DFT results

| Formula | Symmetry | System | Functional | Remark | Result | expt. |
|---|---|---|---|---|---|---|
| dissociation of adsorbed CH3CH(CH)NCHCH into adsorbed CH3C(CH)NCHCH and H on Ni/Si-terminated NiSi(010) (b < a < c setting) | - | - | optB88-vdW//rev-vdW-DF2 | the same calculation in rev-vdW-DF2 missed its lab check | energy barrier for the surface reaction from the adsorbed initial state 0.91 eV | - |
| gas-phase ion-pair formation e⁻ + Rh(hfac)(cod) → Rh(cod)⁺ + hfac⁻ + e⁻ | - | cod: 1,5-cyclooctadiene, hfac: hexafluoroacetylacetonato | ωB97M-V//ωB97X-D3(BJ) | not checked against measurements | thermodynamic threshold energy at 0 K 6.65 eV | - |
| diamond-cubic Ge | Fd-3m, #227 | platinum at a substitutional site, M_tot = 1 μ_B at q = +1, M_tot = 0 μ_B at q = 0 | HISS | the spin is unsure; this method missed its lab check | (+/0) CTL above the VBM 0.12 eV; (+/0) CTL below the CBM 0.94 eV | Ge (Fd-3m): defect level below the conduction band = 0.17 eV (for Pt, electron trap, donor assignment questioned, DLTS), defect level below the conduction band = 0.17 eV (single crystal, for Pt, electron trap in n-type, reported donor assignment questioned, DLTS) |
| Ir(111) with 1.0 O per nm² on its terrace | - | etch step *Ir + *O → IrO(g) (the Ir is an adatom, and takes O from the terrace), 1.02 nm² cell | r2SCAN+rVV10 | - | Ir-O separation at the saddle point (bond formed in the reaction) 2.41 Å; Ir–O distance at the saddle point, shorter of two bonds broken by the reaction 2.03 Å; Ir-O interatomic distance at the saddle point, longer of two bonds the reaction breaks 2.59 Å; lower bound on the imaginary frequency of the transition state 217 cm^-1 | - |